Simulation summary

[ωB97M-V//r2SCAN+rVV10] amorphous SiO2 with 4.1 OH/nm², tetrakis(dimethylamido)titanium adsorbed on a full inhibitor layer of acetic acid (bound by AcOH + OH* → C2H3O2* + H2O; 3.4 per nm²), A = 1.45 nm² per cell (remark: not checked against measurements; one patch of a glass that a learned potential made; the slab has a lower form): energy change on adsorption of the intact molecule (negative if bound) = -0.82 eV